DFT results

At the PBEsol level, interstitial F at the asymmetric 70° grain boundary (10 -6 -4 1)/(8 -6 -2 -9) in hcp Ru (site ranked 26 of 79 from the most stable by a learned potential, 0.99 solute atoms per nm²) (remark: not checked against measurements; it moved off that site as it relaxed) shows a segregation energy relative to the most stable bulk Ru site (negative = bound) of -2.21 eV.